DFT results

Formula	Space group	System	Method	Remark	Result	experimental value
In2AsP	I-42d	As vacancy	HSE06	further charges may be stable	trap level E$_t$ − E$_v$ (+3/+1) 0.14 eV; trap depth E$_c$ − E$_t$ (+3/+1) 0.77 eV; trap level E$_t$ − E$_v$ (+1/-1) 0.88 eV; trap depth E$_c$ − E$_t$ (+1/-1) 0.03 eV	-
chalcopyrite BeSnAs2	I-42d	interstitial Sn	HSE06	further charges may be stable	trap level E$_t$ − E$_v$ (+3/+2) 0.27 eV; trap depth E$_c$ − E$_t$ (+3/+2) 1.07 eV; trap level E$_t$ − E$_v$ (+2/0) 0.45 eV; trap depth E$_c$ − E$_t$ (+2/0) 0.89 eV	-
tetragonal potassium hexabromoselenate(IV)	P4/mnc	O-on-Br substitution, 4e site (0, 0, 0.24)	DD-RSH-CAM	-	trap level E$_t$ − E$_v$ (+1/-1) 1.25 eV; trap depth E$_c$ − E$_t$ (+1/-1) 1.96 eV	-
monoclinic Tl$_2$HfSe$_3$	P2$_1$/m	Se-on-Tl antisite defect, 2e site (0.06, 0.25, 0.16)	HSE06	-	trap level E$_t$ − E$_v$ (+1/-1) 0.19 eV; trap depth E$_c$ − E$_t$ (+1/-1) 0.83 eV	-
monoclinic MgGa$_4$O$_7$	C2/c	native Ga interstitial	r2SCAN with HSE06 band edges	further charges may be stable	trap level E$_t$ − E$_v$ (+3/+1) 3.27 eV; trap depth E$_c$ − E$_t$ (+3/+1) 1.24 eV	-
Ag2MgGeO4	I-4	Sb on Ge's site	r2SCAN with HSE06 band edges	-	trap level E$_t$ − E$_v$ (+1/0) 1.93 eV; trap depth E$_c$ − E$_t$ (+1/0) 0.05 eV	-
monoclinic Sr$_2$Zr$_3$O$_8$	C2/m	Li-on-Sr substitution	DD-RSH-CAM	-	trap level E$_t$ − E$_v$ (0/-1) 2.24 eV; trap depth E$_c$ − E$_t$ (0/-1) 4.95 eV	-
diamond-cubic germanium	-	Ti interstitial defect	HSE06	-	trap level E$_t$ − E$_v$ (+2/+1) 0.19 eV; trap depth E$_c$ − E$_t$ (+2/+1) 0.57 eV	-
orthorhombic TlAgTe	Pnma	H interstitial defect	HSE06	-	trap level E$_t$ − E$_v$ (+1/-1) 0.78 eV; trap depth E$_c$ − E$_t$ (+1/-1) 0.31 eV	-
a-O$_{0.7143}$Ta$_{0.2857}$	-	Ni-on-Ta substitution, average over sites	r2SCAN	the same calculation in HSE06 failed its lab check; a learned potential made the glass	trap level E$_t$ − E$_v$ (-2/-3) 1.75 eV; trap level E$_t$ − E$_v$ (-3/-4) 3.91 eV	-
monoclinic TlAlGeS$_3$	P2$_1$/m	As-on-Ge substitution	DD-RSH-CAM	-	trap level E$_t$ − E$_v$ (+1/-1) 0.75 eV; trap depth E$_c$ − E$_t$ (+1/-1) 0.46 eV	-
beta-hafnium molybdate	-	Mo-on-Hf antisite defect	r2SCAN with HSE06 band edges	further charges may be stable	trap level E$_t$ − E$_v$ (+2/+1) 2.43 eV; trap level E$_t$ − E$_v$ (+1/0) 3.03 eV	-
wurtzite gallium(III) nitride	P6$_3$mc	Ge-on-Ga substitution	HSE06	further charges may be stable	trap level E$_t$ − E$_v$ (+1/0) 3.17 eV	GaN (P63mc): defect level below the conduction band 30 meV, or 0.03 eV (for Ge, donor, Ga site, optical studies)
tetragonal Hf$_3$GeO$_8$	I$\bar{4}$2m	Hf-on-Ge antisite defect	r2SCAN with HSE06 band edges	further charges may be stable	trap level E$_t$ − E$_v$ (+2/0) 0.56 eV; trap depth E$_c$ − E$_t$ (+2/0) 5.82 eV	-
elemental silicon-I	-	Y at a substitutional site	HSE06	-	trap level E$_t$ − E$_v$ (+1/0) 0.34 eV; trap depth E$_c$ − E$_t$ (+1/0) 0.81 eV; trap level E$_t$ − E$_v$ (0/-1) 0.52 eV; trap depth E$_c$ − E$_t$ (0/-1) 0.63 eV	-
orthorhombic InGaN$_2$	Pmc2$_1$	native N interstitial	r2SCAN with HSE06 band edges	-	trap level E$_t$ − E$_v$ (+3/+2) 0.06 eV; trap depth E$_c$ − E$_t$ (+3/+2) 1.53 eV	-
orthorhombic BaGa$_4$O$_7$	Pmn2$_1$	Pr-on-Ba substitution	r2SCAN with HSE06 band edges	4f levels left out	trap level E$_t$ − E$_v$ (+1/0) 4.55 eV; trap depth E$_c$ − E$_t$ (+1/0) 0.03 eV	-
orthorhombic Ag$_2$GeTeS$_2$	Imm2	vanadium-on-Ge substitution	HSE06	-	trap level E$_t$ − E$_v$ (0/-1) 0.48 eV; trap depth E$_c$ − E$_t$ (0/-1) 0.50 eV	-
WN2	Fd-3m	N on W's site	r2SCAN with HSE06 band edges	further charges may be stable; From another starting structure this defect rearranged the whole cell, so a lower form exists, its energies are upper limits, and its levels may be wrong	trap level E$_t$ − E$_v$ (+3/+2) 1.18 eV; trap depth E$_c$ − E$_t$ (+3/+2) 0.19 eV	-
triclinic TeSe	P1	Br-on-Se substitution, 1a (0.5, 0.23, 0.68)	HSE06	further charges may be stable	trap level E$_t$ − E$_v$ (+1/0) 0.75 eV; trap depth E$_c$ − E$_t$ (+1/0) 0.27 eV	-
rhombohedral Bi$_2$MgSe$_4$	R$\bar{3}$m	Sn-on-Bi substitution	HSE06	further charges may be stable	trap level E$_t$ − E$_v$ (+1/-1) 0.44 eV; trap depth E$_c$ − E$_t$ (+1/-1) 0.76 eV	-
sillenite-type Bi$_{12}$TiO$_{20}$	-	Ti monovacancy	HSE06	further charges may be stable	trap level E$_t$ − E$_v$ (+2/+1) 0.36 eV; trap depth E$_c$ − E$_t$ (+2/+1) 3.17 eV	-
trigonal BaNbSbO$_6$	P$\bar{3}$1c	W-on-Nb substitution	r2SCAN with HSE06 band edges	-	trap level E$_t$ − E$_v$ (+1/0) 3.40 eV; trap depth E$_c$ − E$_t$ (+1/0) 0.81 eV; trap level E$_t$ − E$_v$ (0/-1) 3.90 eV; trap depth E$_c$ − E$_t$ (0/-1) 0.31 eV	-
Ba3Sn2O7	I4/mmm	interstitial H	r2SCAN with HSE06 band edges	-	trap level E$_t$ − E$_v$ (+1/0) 3.52 eV; trap depth E$_c$ − E$_t$ (+1/0) 0.02 eV; trap level E$_t$ − E$_v$ (0/-1) 3.52 eV; trap depth E$_c$ − E$_t$ (0/-1) 0.02 eV	-
monoclinic Ba$_2$SiSe$_4$	P2$_1$/m	Ba monovacancy, 2e site (0.3, 0.25, 0.58)	r2SCAN+rVV10 with HSE06 band edges	-	trap level E$_t$ − E$_v$ (-1/-2) 1.06 eV; trap depth E$_c$ − E$_t$ (-1/-2) 2.19 eV	-
orthorhombic Ba$_3$Sr$_4$O$_7$	Immm	Cl-on-O substitution, 4j, frac. coords. 0.5 0 0.36	r2SCAN with HSE06 band edges	further charges may be stable	trap level E$_t$ − E$_v$ (+1/0) 3.85 eV	-
monoclinic BaGa$_2$Si$_2$O$_8$	C2/c	O monovacancy, 8f lattice site located at 0.25, 0.12, 0.0	r2SCAN with HSE06 band edges	further charges may be stable	trap level E$_t$ − E$_v$ (+2/0) 2.99 eV; trap depth E$_c$ − E$_t$ (+2/0) 3.01 eV	-
skutterudite iridium triarsenide	-	S-on-As substitution	HSE06	-	trap level E$_t$ − E$_v$ (+1/0) 0.01 eV; trap depth E$_c$ − E$_t$ (+1/0) 0.74 eV; trap level E$_t$ − E$_v$ (0/-1) 0.13 eV; trap depth E$_c$ − E$_t$ (0/-1) 0.63 eV	-
trigonal Na$_{14}$Cd$_2$O$_9$	P$\bar{3}$	native Cd interstitial	r2SCAN with HSE06 band edges	further charges may be stable	trap level E$_t$ − E$_v$ (+2/+1) 2.50 eV; trap depth E$_c$ − E$_t$ (+2/+1) 0.39 eV	-
monoclinic indium orthoniobate	P2/c	In-on-Nb antisite defect	r2SCAN with HSE06 band edges	-	trap level E$_t$ − E$_v$ (+4/+3) 0.29 eV; trap level E$_t$ − E$_v$ (+3/+2) 0.59 eV	-
monoclinic gallia	-	vacancy-Sn pair (V$_\text{O}$–Sn$_\text{Ga}$)	HSE06	Sn_Ga–v_O(+3) is lower with its parts further apart	trap level E$_t$ − E$_v$ (+3/+1) 1.92 eV; trap depth E$_c$ − E$_t$ (+3/+1) 2.28 eV	-
chalcopyrite CuBSe$_2$	-	Si-on-B substitution	DD-RSH-CAM	-	trap level E$_t$ − E$_v$ (+1/-1) 1.85 eV; trap depth E$_c$ − E$_t$ (+1/-1) 0.80 eV	-